First-principles data

the reaction CH3CHNCH3* → CH3CNCH3* + H* on η2-CuAl(001) was studied in non-spin-polarized r2SCAN+rVV10//rev-vdW-DF2 (remark: the same calculation in rev-vdW-DF2 missed its lab check; these minima needn't be the lowest), where its forward activation energy from the local minimum immediately preceding the transition state equals 0.249 eV and its activation energy for the back reaction from the local minimum just after the saddle point equals 0.388 eV. A Si atom (in C3H9Si; bonded to 3 C, and to O of the surface) of the adsorbed product of the step SiMe3(NMe2) → SiMe3* + NMe2* on siloxane-bridged bare (0001) termination of α-quartz SiO$_2$ (0.70 nm⁻² coverage) was studied in PBEsol ΔSCF on r2SCAN+rVV10 geometries (remark: its lab check passed, but had no case like this; the product may have lower forms), where its Si 2p3/2 binding energy (referenced to the vacuum level of the adsorbate-free surface, calibrated to one measured line) equals 106.42 eV and its Si 2p3/2 CLS relative to the substrate component equals -2.32 eV.